[r²SCAN] Hf3P4 (C2/m): formation energy = -1.15 eV per atom
[PBE+U] rhombohedral ScCo2NbO6 (scandium cobalt niobium oxide) (R3, No. 146): formation energy = -2.57 eV per atom
[r²SCAN] TlInP2S6 (P21): formation energy = -0.46 eV per atom
[optB88-vdW] Ni3Al (Cmmm) (remark: doubtful: it includes the strain energy of another functional's geometry): formation energy = -0.37 eV per atom; vs observed: Ni3Al (cubic, Pm-3m): formation enthalpy = -153.1 kJ/mol (298 K)
[PBEsol] SrSnZr2O6 (R3) (remark: doubtful: two programs disagree under PBEsol): formation energy = -2.93 eV per atom
[HSE06] BaSrCaLaTe4 (P2/m): formation energy = -1.87 eV per atom
[r²SCAN] RhCo5 (P-62m): formation energy = 0.00 eV per atom
[LDA] rhombohedral SbRhF6 (R-3, No. 148) (remark: doubtful: it includes the strain energy of another functional's geometry): formation energy = -2.00 eV per atom
[LDA] cubic ordered Zr0.75Ti0.25O2 (P-43m, No. 215): formation energy = -3.82 eV per atom
[SevenNet-0 (machine-learned potential)] trigonal Cd5ZnSSe5 (P3m1, No. 156): formation energy = -0.62 eV per atom
[PBEsol+D3(BJ)] RbAuI4O12 (C2) (remark: doubtful: it includes the strain energy of another functional's geometry): formation energy = -0.45 eV per atom
[PBEsol] tetragonal BaCaZrTiO6 (P4mm, No. 99): formation energy = -3.24 eV per atom